First-principles data

DFT (LDA) run on AlSc2Si (Pmma) finished: calculated bandgap = 0.00 eV